First-principles data

At the DFT-PBEsol level, ordered Mg₀.₂₅Cd₀.₅Zn₀.₂₅S (P-42m) (fixed MgCd₂ZnSe₄ cell) shows a calculated minimum vertical band gap of 1.290 eV.

According to M05, BeZnTe₂ (P3m1) ((0001) biaxial strain, ε_∥ = -2.25%, ε_⊥ = 0) has a calculated minimum vertical band gap of 3.639 eV.